Q: What does optB88-vdW//rev-vdW-DF2 give for the reaction CH3OH* → CH3O* + H* on Ru(0001) precovered with 1.9 (MeCp) per nm² (1.59 nm² cell) (remark: not checked against measurements)?
A: The reaction energy (each species adsorbed separately) is -0.78 eV.

Q: What does r2SCAN+rVV10 give for the reaction O-AlCl2* + H2O2 → O-AlCl(OOH)* + HCl (co-reactant's ligand exchange; following O-H* + AlCl3 → O-AlCl2* + HCl; the grafted Al is bonded to one O and one OH of the surface) on (101)-oriented alpha-cristobalite SiO₂ with a silanol number of 4.9 OH/nm2 (all single silanols) (1.63 nm² surface cell) (remark: so low a frequency is only rough)?
A: The lower bound on the transition state's imaginary frequency is 125 cm-1.

Q: What does G0W0@ωB97X-D3(BJ)//ωB97X-D3(BJ) give for gaseous COF2 (name: carbonyl fluoride) (remark: not checked against measurements)?
A: The binding energy of occupied level 7 (counted from the highest, with levels of like energy grouped) is 20.1 eV, the binding energy of occupied level 8 (counted from the highest, with levels of like energy grouped) is 21.5 eV, the binding energy of occupied level 9 (counted from the highest, with levels of like energy grouped) is 23.6 eV, the binding energy of occupied level 10 (counted from the highest, with levels of like energy grouped) is 34.8 eV and the binding energy of occupied level 11 (counted from the highest, with levels of like energy grouped) is 39.7 eV.

Task: estimate the G0W0@ωB97X-D3(BJ)//ωB97X-D3(BJ) result for gaseous Si(NMe2)2 (name: bis(dimethylamido)silicon) (remark: not checked against measurements).
Answer: binding energy of occupied level 12 (counted from the highest, with levels of like energy grouped) 20.3 eV, binding energy of occupied level 13 (counted from the highest, with levels of like energy grouped) 20.9 eV, binding energy of occupied level 14 (counted from the highest, with levels of like energy grouped) 23.0 eV and binding energy of occupied level 15 (counted from the highest, with levels of like energy grouped) 27.6 eV

Task: estimate the rev-vdW-DF2 result for a single In adatom on bare tetragonal W2N(001), of the β-Mo2N type (remark: the same calculation in r2SCAN+rVV10 missed its lab check on metal adatoms; the surface is metastable, as it has a lower form).
Answer: adsorption energy from the free atom (negative if bound) -3.186 eV

Task: estimate the DFT (r2SCAN) result for an O atom (bonded to 1 In, 1 Ga and 2 Zn; 3.20 Å from the defect) at interstitial H (charge -1; as H on metal; nearest metals Zn at 1.6 Å, In at 2.2 Å, Zn at 2.6 Å, Ga at 2.7 Å and Ga at 3.1 Å) in amorphous In-Ga-Zn oxide (In:Ga:Zn = 1:3:6) (remark: not checked against measurements; a learned potential made the glass; usually not the lowest form at this charge; includes a lasting rearrangement of the glass; without the cell's charged background, about 0.2 eV higher per unit of positive charge; with the core hole its sign may differ).
Answer: initial-state O 1s binding-energy shift (relative to its element's mean in the defect-free film) 0.21 eV and initial-state O 1s binding-energy shift (relative to the same atom without the defect) 0.00 eV

Task: estimate the RPBE at r2SCAN's lattice result for B on Mg's site next to Ga on Mg's site in MgO (Fm-3m) (charge +2, Cs symmetry, local vibrational mode: the highest of 4) (remark: its lab check passed, but had no case like this).
Answer: harmonic wavenumber 1127 cm-1

Task: estimate the PBEsol on HSE06 geometries result for Y on Zr's site next to Y on Zr's site in ZrSiO4 (I41/amd) (charge -1, spin 1/2, about Cs symmetry, nucleus: O with 1 Si at 1.60 Å and 2 Zr at 2.15 to 2.30 Å, 2.65 Å from the atom with the most spin, mean of 2 alike) (remark: the sign means little, as η is near 1).
Answer: quadrupole coupling eQVzz/h of ¹⁷O 1.78 MHz